Crystal	Symmetry	Functional	Result
triclinic Rb2IBr8	P-1, No. 2	r2SCAN+rVV10 shifted to the HSE06 gap	direct absorption coefficient at 589 nm 6.1 per μm
CaNiPt	Imma	DFT-r2SCAN	electric field gradient Vzz at Pt -30.9 ×10²¹ V/m²; quadrupole asymmetry parameter for platinum 0.21